Computed values

[PET-OMat-S+D3(BJ) (machine-learned potential)] BiSbTe3 (space group No. 10): shear modulus (Hill average) = 16.44 GPa, Young's modulus (Hill average) = 42.82 GPa, highest zone-centre vibration of the computed cell = 153.3 cm⁻¹, Poisson's ratio (Hill average) = 0.302, longitudinal speed of sound in a polycrystal = 2.842 km/s, transverse speed of sound in a polycrystal = 1.513 km/s